Simulation summary

formula  system  method  remark  result
formation of NiCl* and Cl* from NiCl2* on the Ni/Si-terminated NiSi(111) slab with I preadsorbed at an areal density of 5.2 nm⁻²  A = 1.16 nm²  optB88-vdW//rev-vdW-DF2  the same calculation in rev-vdW-DF2 missed its lab check on clean surfaces' barriers; the layer rearranges into a higher form than its reference, and a lower one may exist; it may split as it lands; the barrier may be too high, as the path starts above the reactants' lowest state; the saddle has no imaginary mode on a rigid slab; the saddle is mainly another motion than the bond's breaking  activation energy (Ea) relative to the adsorbed reactant state 0.44 eV
CO* → C* + O* on F-precovered Mo(110) (10.7 F atoms/nm²)  A = 1.12 nm²  r2SCAN+rVV10//rev-vdW-DF2  the same calculation in rev-vdW-DF2 missed its lab check on clean surfaces' barriers; the layer rearranges into a higher form than its reference, and a lower one may exist; the layer has a lower arrangement that the search missed  activation energy (Ea) relative to the adsorbed reactant state 1.05 eV
dissociation of adsorbed CH3CH(CH3)OH into adsorbed CH3C(CH3)OH and H on C2H5-precovered Ru(0001) (4.9 C2H5 per nm²)  A = 1.02 nm²  RPBE//rev-vdW-DF2  the layer has a lower arrangement that the search missed; the search may have missed a lower arrangement of the layer; the reactant is unbound in this method, so this means little  activation energy (Ea) relative to the adsorbed reactant state 1.76 eV
the reaction Al(N(CH3)2)2Cl* → Al(N(CH3)2)Cl* + N(CH3)2* on Al/Cu-terminated η2-CuAl(001) (axes b < c < a)  -  RPBE//rev-vdW-DF2  the barrier may be too low, as DFT didn't follow the whole path  activation energy (Ea) relative to the adsorbed reactant state 0.95 eV; TS energy vs. gas-phase reactant -0.65 eV
reaction Rh(Me-amd)(CO)2* → Rh(CO)2* + Me-amd* on Rh(111) precovered with 15.9 Zn per nm²  1.57 nm² cell, Me-amd: N,N'-dimethylacetamidinate  r2SCAN+rVV10//rev-vdW-DF2  the same calculation in rev-vdW-DF2 missed its lab check on clean surfaces' barriers; the saddle is mainly another motion than the bond's breaking; the slab's lower magnetic state isn't used  activation energy (Ea) relative to the adsorbed reactant state 0.16 eV; TS energy vs. gas-phase reactant -1.57 eV; ETS(covered) − ETS(clean), both relative to the gas phase 2.36 eV
the reaction SiF2* → SiF* + F* on Ir(100)  -  optB88-vdW//rev-vdW-DF2  the same calculation in rev-vdW-DF2 missed its lab check  activation energy (Ea) relative to the adsorbed reactant state 1.00 eV; TS energy vs. gas-phase reactant -2.34 eV
the reaction SiCl4* → SiCl3* + Cl* on Si-terminated tetragonal WSi2(112) precovered with 4.8 CH3 per nm²  1.24 nm² cell  RPBE//rev-vdW-DF2  only an estimate, as no saddle converged; the reactant is unbound in this method, so this means little  activation energy (Ea) relative to the adsorbed reactant state 2.32 eV
the reaction HCl* → Cl* + H* on Ni(111)  -  r2SCAN+rVV10//rev-vdW-DF2  the same calculation in rev-vdW-DF2 missed its lab check; the path may rise further; only an estimate, as no saddle converged  activation energy (Ea) relative to the adsorbed reactant state 0.11 eV; TS energy vs. gas-phase reactant -0.22 eV